Formula; Symmetry; Case; Functional; Remark; Surface energy σ [J m⁻²]
Ta3WN4; P-6m2; (21-30) surface; DFT-PBEsol; -; 2.57
Cu3Si2 (01-15) surface; R-3m, No. 166; -; DFT-r2SCAN; -; 0.85
GdAsO3 (001) surface; Pnma, No. 62; -; DFT-r2SCAN; -; 0.44
Cu4Ag13Te3I15 (201) surface; Pmm2, No. 25; -; r²SCAN+rVV10; perhaps lowered by a distortion; 0.20
Ba3SbBO3 (11-28) surface; P63/mmc, No. 194; -; DFT-r2SCAN; -; 0.66
Hf2N3H2 (110) surface; C2/m, No. 12; -; r²SCAN+D4; -; 0.90
Hf2LuB6 (11-23) surface; R-3m, No. 166; -; DFT-r2SCAN; -; 2.86
Cu4ScY (211) surface; F-43m, No. 216; -; DFT-r2SCAN; -; 1.40
HfAlAgSe4 (100) surface; P4122, No. 91; -; DFT-r2SCAN; perhaps lowered by a distortion; 0.38
MoSn3AlHg4Ag7Te8Se8 (010) surface; P1, No. 1; -; r²SCAN+rVV10; perhaps lowered by a distortion; 0.36
TiSi (010) surface; Cmcm, No. 63; -; DFT-r2SCAN; -; 2.05
PtNi2S (001) surface; I4/mmm, No. 139; -; DFT-r2SCAN; -; 0.07
HfScN2 (110) surface; P4/mmm, No. 123; -; DFT-PBEsol; -; 1.56
ZnPt8 (211) surface; I4/mmm, No. 139; -; DFT-r2SCAN; -; 1.87
Pd2CsAs2 (001) surface; I4/mmm, No. 139; -; DFT-r2SCAN; -; 0.31
HgOs4Sb12 (100) surface; Im-3, No. 204; -; DFT-r2SCAN; -; 0.67
TaOBr3 (100) surface; C2/m, No. 12; -; r²SCAN+rVV10; -; 0.15
Ga4Co (01-12) surface; R-3m, No. 166; no spin; DFT-r2SCAN; -; 1.06
BaHgTe2; Pa-3; (110) surface; r²SCAN+rVV10; -; 0.48
Sr2CdS3; Pnma; (100) surface; r²SCAN+rVV10; -; 0.84
Cd4Mg11Li2Ge2Te18 (131) surface; C222, No. 21; -; DFT-r2SCAN; may be polar; 0.37
GaMoScGe3 (110) surface; C2, No. 5; -; DFT-r2SCAN; -; 1.12
Al2Hg2Ni3 (001) surface; I4/mmm, No. 139; no spin; DFT-r2SCAN; -; 0.55
NaLaO4 (11-1) surface; Pc, No. 7; -; DFT-r2SCAN; -; 0.66